Computed values

| Crystal | Symmetry | Case | Method | Result |
|---|---|---|---|---|
| SnGe | R3m | Al substituting for Sn (site 1 of 4), 1 in 16 | r²SCAN | lattice constant a 4.313 Å; lattice constant c 42.36 Å; mean distance from the doped site to its 4 nearest neighbours 2.558 Å; change in volume per atom -1.291 % |
| NaBiTi2O6 | P4mm | - | PBEsol | lattice constant a 5.403 Å; lattice constant c 4.179 Å |